First-principles data

- reaction Al(hfac)(CH3)* → Al(CH3)* + hfac* on Ru(0001), hfac: hexafluoroacetylacetonate: rev-vdW-DF2 (remark: this method missed its lab check) energy barrier for the surface reaction from the adsorbed initial state 1.18 eV